First-principles data

crystal  symmetry  system  functional  remark  result  experiment
RbAgO  I4/mmm  -  HSE06@PBE  -  calculated bandgap 2.98 eV  -
L12 Pt3V  -  biaxial ε∥ = -1.5%, (111) plane  MEAM (force field)  -  strain-induced change in total energy 9.134 meV per atom; mean in-plane stress (negative in compression) -7.112 GPa  -
tetragonal LaC2  I4/mmm  +1.6% uniaxial strain along [001]  PBEsol  -  mean transverse strain ε_trans -0.178 %  -
ordered In0.5Al0.5Sb  I-42d, tetragonal  biaxial ε∥ = +1%, (001) plane  PW91  -  calculated smallest direct gap 0.425 eV  -
ordered Cd0.5Hg0.5Se  P3m1, trigonal  under uniaxial strain of +2.4% in the [1-100] direction  Stillinger-Weber (force field)  -  lowest zone-center optical phonon frequency (negative if imaginary) 58.12 cm⁻¹  -
O4PbS  Pmn21, orthorhombic  -  PBE  doubtful: it includes the strain energy of another functional's geometry  formation energy per atom -1.37 eV atom⁻¹  O4PbS (BaSO4 type, Pnma): formation enthalpy -219.9 kcal/mol, or -1.589 eV/atom (298 K)
SiTiN2  R-3m  at 15 GPa  PBEsol  -  a-axis lattice constant 2.722 Å; lattice parameter c 15.15 Å; ρ_calc 5.328 g cm⁻³; mean distance to the closest neighbouring atom 1.949 Å; Si-site bond length averaged over the 6 nearest neighbours 1.874 Å  -
ordered WGe0.5Si1.5  Amm2, orthorhombic  under uniaxial strain of -1% in the [100] direction  PBE  -  a-axis lattice constant 4.561 Å; lattice parameter b 4.616 Å; lattice parameter c 7.987 Å; ρ_calc 10.36 g cm⁻³; mean distance to the closest neighbouring atom 2.622 Å; minimum first-shell coordination distance d_min of W 2.616 Å  -